Cs2NiI6 in Fm-3m / r2SCAN+rVV10 / mass density 5.20 g/cc / cohesive energy of the solid 2.54 eV per atom
LiAgS in Cmme / r²SCAN / mass density 4.49 g/cc / E_hull (compound itself excluded from the hull) 19 meV atom⁻¹ / cohesive energy of the solid 3.27 eV per atom
RbK3Mn3F11 in Amm2 / r2SCAN+U (remark: the magnetic order is undecided) / net magnetization 0.00 Bohr magnetons per atom
RaBaPo2 in P-3m1 / r²SCAN / mass density 6.59 g/cc / E_hull (compound itself excluded from the hull) 74 meV atom⁻¹ / cohesive energy of the solid 3.72 eV per atom
Cs2CaICl3 in Cmcm / r2SCAN+rVV10 / net magnetization 0.00 Bohr magnetons per atom
CaMg2Sb2 in P-3m1 / HSE / theoretical band gap Eg 1.32 eV
NpPt2Ge2 in Fmmm / r²SCAN / net magnetization 0.00 Bohr magnetons per atom
ZrPtBe in P6_3/mmc, no spin / r²SCAN / shear elastic modulus 45 GPa / elastic modulus 124 GPa
LuMgV2O6 in P2_1 / r2SCAN+U fit to orders, mean field / MFA Curie temperature from a fit to different magnetic orderings 201 K
Ni2ZrTe2 in I-42d / GGA-PBE / net magnetization 0.00 Bohr magnetons per atom
NaMgF3 in Pnma / r²SCAN / mass density 3.12 g/cc / E_hull (compound itself excluded from the hull) -31 meV atom⁻¹ / cohesive energy of the solid 4.60 eV per atom; vs experimental value: density 3.06 g/cm³ (orthorhombic perovskite (neighborite))
CsKPdH2 in Pnma / r²SCAN / mass density 3.66 g/cc / cohesive energy of the solid 2.37 eV per atom
Rb2PdF4 in P4/mmm / r²SCAN / formation enthalpy -2.38 eV per atom
KTaS3 in P2_1/m / r2SCAN+rVV10 / average volume per atom 26.1 Å³/atom
Pd2As in Fm-3m / r²SCAN / mass density 9.43 g/cc / E_hull (compound itself excluded from the hull) 50 meV atom⁻¹ / cohesive energy of the solid 4.01 eV per atom / DOS at the Fermi level 0.63 per eV per atom; vs experimental value: Pd2As (palladoarsenide, P2/m): density 10.42 g/cm³ (calculated from X-ray cell)
AuAsTe in Pca21 / optB88-vdW / theoretical smallest valence-to-conduction band separation at the same k-point 0.44 eV
Ir3Pt2B3 in P3m1 / r²SCAN / mass density 17.46 g/cc / cohesive energy of the solid 6.60 eV per atom / DOS at the Fermi level 0.45 per eV per atom
thallium bromide (TlBr) in P-6m2 / vdW-DF-cx / net magnetization 0.00 Bohr magnetons per atom
wurtzite-derived Zn3MoN4 / GGA-PBE / net magnetization 0.00 Bohr magnetons per atom
Gd6PdGa3 in Cm / r²SCAN / average volume per atom 26.2 Å³/atom
CrCl2 in Pnnm / r2SCAN+U+rVV10 / theoretical band gap Eg 1.83 eV
MgZnSeS in I2_12_12_1 / r2SCANh / theoretical band gap Eg 3.43 eV
Fe2BP3O12 in P6_3/m / r2SCAN+U / highest magnetic moment on any atom 4.02 μB / volume magnetization μ0M 0.00 T / energy of the lowest non-ferromagnetic order relative to the ferromagnetic state -10 meV per magnetic atom
Mn2Ir2Al in I4/mmm / r²SCAN / mass density 12.46 g/cc / cohesive energy of the solid 5.50 eV per atom / DOS at the Fermi level 0.244 per eV per atom